crystal, method, remark, result
Fm-3m VH2(111) on P-3m1 Mg3Nb6O11(0001), r²SCAN+rVV10, this method failed a lab check: work of separation, work of separation 1.19 J/m²
Pt(111) (Fm-3m) on Mg2PN3(100) (Cmc2_1), r²SCAN+rVV10, this method failed a lab check: work of separation, work of separation 1.97 J/m²
Ia-3 AgSbF6(100) on P63mc AlN(10-10), r²SCAN+rVV10, -, work of separation 1.11 J/m²; shortest distance across 1.92 Å; interface dipole -0.58 eV
KMnF3(110) (Pm-3m) on NiFe2O4(100) (Imma) [spinel (110)], r²SCAN+rVV10, -, work of separation 1.79 J/m²; shortest distance across 1.94 Å; interface dipole -0.46 eV
YSe(100) (Fm-3m) on AlInAs2(001) (P-4m2) [zincblende (100)], r²SCAN+rVV10, this method failed a lab check: work of separation, work of separation 1.17 J/m²
"F-43m InP(111)B on F-43m AlAs(111)A, fit 3", r²SCAN+rVV10, -, work of separation 2.64 J/m²; shortest distance across 2.37 Å; interface dipole 0.44 eV
SrP(10-10) (P-62m) on CdS(110) (F-43m), r²SCAN+rVV10, -, work of separation 1.03 J/m²; shortest distance across 2.53 Å; interface dipole -1.42 eV
Ru(0001) on Cu2O(111) (cuprite structure), r²SCAN+rVV10, this method failed its lab check, work of separation 2.43 J/m²; work of adhesion (at most twice the metal's surface energy) 2.43 J/m²; contact angle 104 degrees